DFT results

formula; space group; case; method; average nearest-neighbor distance [Å]; height difference between the highest and lowest nuclei in the film [Å]; shortest interatomic contact [Å]
Sc2Ge2Se5; Cm, monoclinic; (010)-oriented surface, 8.2 Å film; HSE; 2.572; 6.561; 2.491